Simulation summary

Formula  Symmetry  Case  Functional  Remark  Result
tetragonal B₂Nb₃  P4/mbm  -  HSE06  -  density of states N(E) averaged over approximately E_F ± 0.4 eV 0.238 states/eV per atom
CoPS  Pca21  (100) surface, 8.0 Å film  PBEsol  -  surface energy per unit area 1.49 J m-2
monoclinic HfNb₂S₈Sn  P2/m  neutral point defect Sn_Nb (site 1 of 2), 24-atom cell  r²SCAN+D3(BJ)  -  mean outward displacement of first-shell atoms from the defect site 0.072 Å; greatest distance moved by any host atom 0.103 Å
VCo3  Pm-3m  -  r2SCAN  -  density of states N(E) averaged over approximately E_F ± 0.4 eV 0.814 states/eV per atom
orthorhombic NiRuSi  Pnma  -  HSE06  -  density of states N(E) averaged over approximately E_F ± 0.4 eV 0.450 states/eV per atom
monoclinic As₄Ga₅InP₂  Cm  neutral point defect In_Ga (site 2 of 5), 36-atom cell, from the pure elements  OFR2  doubtful: it includes the strain energy of another functional's geometry  formation energy 0.23 eV
triclinic C₆Sc₈Ti  P1  close pair  PET-MAD-S 1.6 (machine-learned potential)  doubtful: the cell, or its vacuum, may be too small for this result  pairwise interaction energy ΔE_int (positive = repulsive) 0.023 eV
CuO  P42/mmc  -  r2SCAN  -  density of states N(E) averaged over approximately E_F ± 0.4 eV 0.566 states/eV per atom